Simulation summary

Within DFT-PBEsol, MgZn3O4 (Amm2) is found to have a distance from Mg to its farthest first-shell neighbor of 1.994 Å.
Au3Ge (Fm-3m) (at 5 GPa) was studied in DFT (r2SCAN), where its cell volume per atom equals 17 A^3/atom.
Within PET-OMat-S+D3(BJ) (machine-learned potential), BiVC2 (R3m) is found to have a minimum optical phonon frequency ω_min at the Γ point (imaginary modes negative) of 99.12 cm⁻¹.
In2SeS (P3m1) was studied in HSE06@PBE, where its theoretical minimum direct band gap equals 1.094 eV.
Within PBE+D3(BJ), GaS (R-3m) (-1.2% biaxial strain in the (0001) plane) is found to have a conduction-band effective mass of 0.50 m_0.
Within GW (G0W0 from PBE), K2SbNbO6 (P4/mmm) is found to have a theoretical band gap of 1.9 eV.
NbNiCu2 (F-43m) was studied in DFT-PBEsol, where its electronic density of states near the Fermi level (within about 0.2 eV) equals 0.916 states/eV per atom and its mean carrier speed at the Fermi energy equals 2.506 10⁵ m/s.
In2O2Te (I4/mmm) was studied in rSCAN, where its electronic density of states near the Fermi level (within about 0.2 eV) equals 0.179 states/eV per atom.
Within DFT (r2SCAN), Mn2SSe (R-3m) (+4.5% biaxial strain in the (0001) plane, other dimensions held) is found to have a net magnetization of 0.0 Bohr magnetons per atom.
Within DFT-PBE, Co5Cu (P-6m2) (+3% biaxial strain in the (0001) plane) is found to have a unit cell dimension a of 2.572 Å, a c-axis length of 12.03 Å, a ρ_calc of 8.635 g/cm3, a ⟨d_NN⟩ of 2.465 Å, a shortest center-to-vertex distance in the Co coordination polyhedron of 2.436 Å and a distance from Co to its farthest first-shell neighbor of 2.572 Å.
Within DFT (r2SCAN), Zn3S2Se (Cm) (-1.6% uniaxial strain along [100]) is found to have a conduction-band effective mass of 0.18 m_0.
Sr2HfTiO6 (Pmm2) (+1.5% biaxial strain in the (010) plane) was studied in DFT (r2SCAN), where its distance from Ti to its farthest first-shell neighbor equals 2.285 Å and its out-of-plane strain normal to (010) equals -0.833 %.